First-principles data

Formula, Symmetry, Functional, Result
Chevrel-phase PrMo6Se8, -, r2SCAN, plasma frequency 1.18 eV; rms Fermi velocity 1.36 ×10⁵ m/s; resistivity times mean free path 52.5 ×10⁻¹⁶ Ω m²; lowest plasma frequency 0.86 eV; highest plasma frequency 1.64 eV; resistivity times mean free path along best axis 27.9 ×10⁻¹⁶ Ω m²
ScMnAl5, P4/mmm, r2SCAN, plasma frequency 3.43 eV; rms Fermi velocity 4.31 ×10⁵ m/s; resistivity times mean free path 19.4 ×10⁻¹⁶ Ω m²; lowest plasma frequency 3.23 eV; highest plasma frequency 3.82 eV; resistivity times mean free path along best axis 15.8 ×10⁻¹⁶ Ω m²
In7Sn2Bi3, P2/m, r²SCAN+rVV10, plasma frequency 5.88 eV; rms Fermi velocity 9.01 ×10⁵ m/s; resistivity times mean free path 13.7 ×10⁻¹⁶ Ω m²; lowest plasma frequency 5.37 eV; highest plasma frequency 6.39 eV; resistivity times mean free path along best axis 12.1 ×10⁻¹⁶ Ω m²
Fe2RhPt, Pmmm, r2SCAN, plasma frequency 4.26 eV; rms Fermi velocity 4.16 ×10⁵ m/s; resistivity times mean free path 12.1 ×10⁻¹⁶ Ω m²; lowest plasma frequency 3.17 eV; highest plasma frequency 5.82 eV; resistivity times mean free path along best axis 6.71 ×10⁻¹⁶ Ω m²
SrRhPdSn2, I-4m2, r2SCAN, plasma frequency 4.70 eV; rms Fermi velocity 5.77 ×10⁵ m/s; resistivity times mean free path 13.5 ×10⁻¹⁶ Ω m²; lowest plasma frequency 4.20 eV; highest plasma frequency 4.93 eV; resistivity times mean free path along best axis 11.6 ×10⁻¹⁶ Ω m²
MgPdZn2, Pmmn, r2SCAN, plasma frequency 6.92 eV; rms Fermi velocity 9.51 ×10⁵ m/s; resistivity times mean free path 10.4 ×10⁻¹⁶ Ω m²; lowest plasma frequency 5.88 eV; highest plasma frequency 8.13 eV; resistivity times mean free path along best axis 8.13 ×10⁻¹⁶ Ω m²
TiTaPt6, P4/mmm, r2SCAN, plasma frequency 2.71 eV; rms Fermi velocity 2.37 ×10⁵ m/s; resistivity times mean free path 17.7 ×10⁻¹⁶ Ω m²; lowest plasma frequency 2.62 eV; highest plasma frequency 2.88 eV; resistivity times mean free path along best axis 15.5 ×10⁻¹⁶ Ω m²
Pd4CuSn, C2/m, r2SCAN, plasma frequency 5.92 eV; rms Fermi velocity 7.30 ×10⁵ m/s; resistivity times mean free path 10.6 ×10⁻¹⁶ Ω m²; lowest plasma frequency 5.30 eV; highest plasma frequency 6.22 eV; resistivity times mean free path along best axis 9.78 ×10⁻¹⁶ Ω m²
Ca2MgFeO6, C2/m, r²SCAN+U, plasma frequency 1.54 eV; rms Fermi velocity 1.56 ×10⁵ m/s; resistivity times mean free path 34.9 ×10⁻¹⁶ Ω m²; lowest plasma frequency 1.32 eV; highest plasma frequency 1.70 eV; resistivity times mean free path along best axis 30.5 ×10⁻¹⁶ Ω m²
LaPdScSe3, P2_1/m, r2SCAN, plasma frequency 0.38 eV; rms Fermi velocity 1.95 ×10⁵ m/s; resistivity times mean free path 703 ×10⁻¹⁶ Ω m²; lowest plasma frequency 0.18 eV; highest plasma frequency 0.48 eV; resistivity times mean free path along best axis 452 ×10⁻¹⁶ Ω m²
ScCuZnIn, F-43m, r2SCAN, plasma frequency 5.61 eV; rms Fermi velocity 8.31 ×10⁵ m/s; resistivity times mean free path 13.0 ×10⁻¹⁶ Ω m²
NbCoRh, Cmcm, r2SCAN, plasma frequency 2.86 eV; rms Fermi velocity 2.37 ×10⁵ m/s; resistivity times mean free path 15.8 ×10⁻¹⁶ Ω m²; lowest plasma frequency 2.56 eV; highest plasma frequency 3.17 eV; resistivity times mean free path along best axis 12.9 ×10⁻¹⁶ Ω m²
Ca2LuSe3, P-3m1, r2SCAN, plasma frequency 3.43 eV; rms Fermi velocity 7.00 ×10⁵ m/s; resistivity times mean free path 29.8 ×10⁻¹⁶ Ω m²; lowest plasma frequency 1.79 eV; highest plasma frequency 4.00 eV; resistivity times mean free path along best axis 21.9 ×10⁻¹⁶ Ω m²
AgSn2GeTe4, P2/m, r²SCAN+rVV10, plasma frequency 3.40 eV; rms Fermi velocity 6.99 ×10⁵ m/s; resistivity times mean free path 31.4 ×10⁻¹⁶ Ω m²; lowest plasma frequency 3.10 eV; highest plasma frequency 3.88 eV; resistivity times mean free path along best axis 25.1 ×10⁻¹⁶ Ω m²
VCoRhCu, F-43m, r2SCAN, plasma frequency 3.18 eV; rms Fermi velocity 3.38 ×10⁵ m/s; resistivity times mean free path 17.5 ×10⁻¹⁶ Ω m²
Sc2VCo3, P6_3/mmc, r2SCAN, plasma frequency 2.60 eV; rms Fermi velocity 2.07 ×10⁵ m/s; resistivity times mean free path 16.2 ×10⁻¹⁶ Ω m²; lowest plasma frequency 2.35 eV; highest plasma frequency 2.72 eV; resistivity times mean free path along best axis 15.1 ×10⁻¹⁶ Ω m²